At the G0W0@ωB97X-D3(BJ)//ωB97X-D3(BJ) level, gaseous SiMeBr3 (name: tribromo(methyl)silane) (remark: not checked against measurements) shows a binding energy of occupied level 8, counted from the highest, with levels of like energy grouped of 23.3 eV, a binding energy of occupied level 9, counted from the highest, with levels of like energy grouped of 24.2 eV and a binding energy of occupied level 10, counted from the highest, with levels of like energy grouped of 25.3 eV.
At the G0W0@ωB97X-D3(BJ)//ωB97X-D3(BJ) level, gaseous InMe3(py) (name: trimethyl(pyridine)indium) (remark: not checked against measurements) shows a binding energy of occupied level 8, counted from the highest, with levels of like energy grouped of 14.6 eV, a binding energy of occupied level 9, counted from the highest, with levels of like energy grouped of 15.1 eV, a binding energy of occupied level 10, counted from the highest, with levels of like energy grouped of 15.7 eV, a binding energy of occupied level 11, counted from the highest, with levels of like energy grouped of 16.9 eV, a binding energy of occupied level 12, counted from the highest, with levels of like energy grouped of 16.9 eV and a binding energy of occupied level 13, counted from the highest, with levels of like energy grouped of 18.5 eV.
At the G0W0@ωB97X-D3(BJ)//ωB97X-D3(BJ) level, gaseous TeEtF (name: ethylfluorotellurium) (remark: not checked against measurements) shows a binding energy of occupied level 8, counted from the highest, with levels of like energy grouped of 16.1 eV, a binding energy of occupied level 9, counted from the highest, with levels of like energy grouped of 19.3 eV, a binding energy of occupied level 10, counted from the highest, with levels of like energy grouped of 21.4 eV, a binding energy of occupied level 11, counted from the highest, with levels of like energy grouped of 24.9 eV and a binding energy of occupied level 12, counted from the highest, with levels of like energy grouped of 35.5 eV.
At the G0W0@ωB97X-D3(BJ)//ωB97X-D3(BJ) level, gaseous Mg(allyl)2 (name: bis(allyl)magnesium) (remark: not checked against measurements) shows a binding energy of occupied level 8, counted from the highest, with levels of like energy grouped of 18.5 eV, a binding energy of occupied level 9, counted from the highest, with levels of like energy grouped of 21.4 eV and a binding energy of occupied level 10, counted from the highest, with levels of like energy grouped of 25.1 eV.
According to G0W0@ωB97X-D3(BJ)//ωB97X-D3(BJ), gaseous GaH2(OSiMe3) (name: dihydrido(trimethylsiloxo)gallium) (remark: not checked against measurements) has a binding energy of occupied level 8, counted from the highest, with levels of like energy grouped of 15.0 eV, a binding energy of occupied level 9, counted from the highest, with levels of like energy grouped of 16.8 eV, a binding energy of occupied level 10, counted from the highest, with levels of like energy grouped of 22.0 eV, a binding energy of occupied level 11, counted from the highest, with levels of like energy grouped of 22.8 eV, a binding energy of occupied level 12, counted from the highest, with levels of like energy grouped of 26.4 eV and a binding energy of occupied level 13, counted from the highest, with levels of like energy grouped of 26.8 eV.
According to G0W0@ωB97X-D3(BJ)//ωB97X-D3(BJ), gaseous Si(O)Me2 (name: dimethyloxosilicon) (remark: not checked against measurements) has a binding energy of occupied level 8, counted from the highest, with levels of like energy grouped of 23.1 eV, a binding energy of occupied level 9, counted from the highest, with levels of like energy grouped of 23.7 eV and a binding energy of occupied level 10, counted from the highest, with levels of like energy grouped of 28.0 eV.
At the G0W0@ωB97X-D3(BJ)//ωB97X-D3(BJ) level, gaseous AlCl2(SH) (name: dichloro(sulfanyl)aluminium) (remark: not checked against measurements) shows a binding energy of occupied level 8, counted from the highest, with levels of like energy grouped of 22.9 eV and a binding energy of occupied level 9, counted from the highest, with levels of like energy grouped of 25.4 eV.
According to G0W0@ωB97X-D3(BJ)//ωB97X-D3(BJ), gaseous AlMe3(PMe3) (name: trimethyl(trimethylphosphine)aluminium) (remark: not checked against measurements) has a binding energy of occupied level 8, counted from the highest, with levels of like energy grouped of 14.4 eV, a binding energy of occupied level 9, counted from the highest, with levels of like energy grouped of 14.9 eV, a binding energy of occupied level 10, counted from the highest, with levels of like energy grouped of 15.6 eV, a binding energy of occupied level 11, counted from the highest, with levels of like energy grouped of 16.0 eV, a binding energy of occupied level 12, counted from the highest, with levels of like energy grouped of 18.5 eV and a binding energy of occupied level 13, counted from the highest, with levels of like energy grouped of 20.9 eV.
At the G0W0@ωB97X-D3(BJ)//ωB97X-D3(BJ) level, gaseous ZnFCl (name: chlorofluorozinc) (remark: not checked against measurements) shows a binding energy of occupied level 8, counted from the highest, with levels of like energy grouped of 35.2 eV.
According to G0W0@ωB97X-D3(BJ)//ωB97X-D3(BJ), gaseous Sn(iPr)(NMe2) (name: (dimethylamido)(isopropyl)tin) (remark: not checked against measurements) has a binding energy of occupied level 8, counted from the highest, with levels of like energy grouped of 13.6 eV, a binding energy of occupied level 9, counted from the highest, with levels of like energy grouped of 13.9 eV, a binding energy of occupied level 10, counted from the highest, with levels of like energy grouped of 14.7 eV, a binding energy of occupied level 11, counted from the highest, with levels of like energy grouped of 15.0 eV, a binding energy of occupied level 12, counted from the highest, with levels of like energy grouped of 15.3 eV and a binding energy of occupied level 13, counted from the highest, with levels of like energy grouped of 15.4 eV.
According to G0W0@ωB97X-D3(BJ)//ωB97X-D3(BJ), gaseous ZnEt2(OH2) (name: aquadiethylzinc) (remark: not checked against measurements) has a binding energy of occupied level 8, counted from the highest, with levels of like energy grouped of 14.1 eV, a binding energy of occupied level 9, counted from the highest, with levels of like energy grouped of 14.1 eV, a binding energy of occupied level 10, counted from the highest, with levels of like energy grouped of 14.5 eV, a binding energy of occupied level 11, counted from the highest, with levels of like energy grouped of 14.7 eV, a binding energy of occupied level 12, counted from the highest, with levels of like energy grouped of 15.3 eV and a binding energy of occupied level 13, counted from the highest, with levels of like energy grouped of 15.6 eV.
At the G0W0@ωB97X-D3(BJ)//ωB97X-D3(BJ) level, gaseous InH3(NMe3) (name: trihydrido(trimethylamine)indium) (remark: not checked against measurements) shows a binding energy of occupied level 8, counted from the highest, with levels of like energy grouped of 17.4 eV, a binding energy of occupied level 9, counted from the highest, with levels of like energy grouped of 20.7 eV, a binding energy of occupied level 10, counted from the highest, with levels of like energy grouped of 23.2 eV, a binding energy of occupied level 11, counted from the highest, with levels of like energy grouped of 23.9 eV and a binding energy of occupied level 12, counted from the highest, with levels of like energy grouped of 29.7 eV.